DFT results

Task: estimate the r²SCAN result for Co2Ni (space group Cm) (+3% uniaxial strain along [001], other dimensions held).
Answer: electronic density of states near the Fermi level (within about 0.2 eV) 0.849 states/eV per atom, spin polarization around the Fermi energy -69.82 %, maximum atom-resolved spin moment 1.925 μB, strain energy 9.502 meV per atom and uniaxial tensile stress (negative in compression) 9.464 GPa

Q: What does r2SCAN+D3(BJ) give for ordered Al2Se1.5Te1.5 (space group #10)?
A: The electronic density of states near the Fermi level (within about 0.2 eV) is 0.147 states/eV per atom.

Task: estimate the PBE result for Ti2CdPb (space group #47) (-1.5% biaxial strain in the (001) plane).
Answer: electronic density of states near the Fermi level (within about 0.2 eV) 0.860 states/eV per atom, mean magnitude of the group velocity on the Fermi surface 2.968 10⁵ m/s, strain energy 4.880 meV per atom and average in-plane normal stress (+ tensile, − compressive) -2.647 GPa

Q: What does PBEsol give for CrNbN2 (space group #123)?
A: The electronic density of states near the Fermi level (within about 0.2 eV) is 0.449 states/eV per atom, the mean magnitude of the group velocity on the Fermi surface is 6.016 10⁵ m/s, the spin polarization around the Fermi energy is -0.43 % and the maximum atom-resolved spin moment is 2.339 μB.

Task: estimate the WC result for CuInOS (space group #25).
Answer: electronic density of states near the Fermi level (within about 0.2 eV) 0.203 states/eV per atom and mean magnitude of the group velocity on the Fermi surface 2.234 10⁵ m/s

Q: What does PBEsol give for SrCd2Sb2 (space group #164)?
A: The electronic density of states near the Fermi level (within about 0.2 eV) is 0.024 states/eV per atom.

Task: estimate the r2SCAN+rVV10 result for MnCo7 (space group #123) (+3% biaxial strain in the (001) plane).
Answer: electronic density of states near the Fermi level (within about 0.2 eV) 0.890 states/eV per atom, spin polarization around the Fermi energy -68.96 % and maximum atom-resolved spin moment 3.280 μB

Task: estimate the PBE result for LiAlPb2O6 (space group #25) (on the lattice of LiAlSn2O6) (remark: doubtful).
Answer: electronic density of states near the Fermi level (within about 0.2 eV) 0.119 states/eV per atom

Q: What does PBE give for W2Mo (space group #164)?
A: The electronic density of states near the Fermi level (within about 0.2 eV) is 0.509 states/eV per atom and the mean magnitude of the group velocity on the Fermi surface is 7.560 10⁵ m/s.

Q: What does PBE give for Fe2PtNi (space group P2/m)?
A: The electronic density of states near the Fermi level (within about 0.2 eV) is 0.830 states/eV per atom, the mean magnitude of the group velocity on the Fermi surface is 3.220 10⁵ m/s, the spin polarization around the Fermi energy is -54.41 % and the maximum atom-resolved spin moment is 2.829 μB.

Q: What does revTPSS give for TaZr2C3 (space group #139) (on the lattice of TaZr2N3)?
A: The electronic density of states near the Fermi level (within about 0.2 eV) is 0.228 states/eV per atom.

Q: What does PBEsol give for ordered Hf0.5Zr0.5TaSi2 (space group #25) (+1% biaxial strain in the (001) plane)?
A: The electronic density of states near the Fermi level (within about 0.2 eV) is 0.438 states/eV per atom.